- HfGa₁₅Se₄₀ in P1, #1: r²SCAN+rVV10 (remark: the magnetic order is undecided) magnetic moment 0.02 μB per atom
- Nb₄FeS₈ in P6₃/mmc, #194: r2SCAN largest atomic moment 3.50 μB, magnetisation 0.00 T, size of the spin polarisation at Fermi level 0.00 %, lead of parallel spins over the best other order -8 meV per magnetic atom
- HfLi₂TeO₆ in R3, #146: HSE06 (on a learned potential's structures, which DFT didn't relax again where its forces were small, with any size correction from that potential's own relaxations, and in HSE06's lattice) (remark: here with no correction for the supercell's size) migration barrier for O by vacancies in all three directions, by HSE06 1.64 eV
- Ni2Te in P-3m1, (0001) surface, no spin: LDA surface energy 0.15 J/m²
- SnZrSrBaO₆ in F-43m, #216, (2 1 0) face: r²SCAN+rVV10 (remark: may be polar) surface energy 1.76 J/m²
- ZrB12 in Fm-3m, (100) surface: r2SCAN surface energy 2.63 J/m²
- TaGa₇Cu₈O₁₆ in P1, #1: r2SCAN volume 11.6 Å³ per atom
- SnSrGeO₅ in C2/c, #15, (1 0 0) face: band alignment in G0W0 (on r²SCAN's bands) ionisation energy by G0W0 8.61 eV, electron affinity by G0W0 at the most stable face 3.36 eV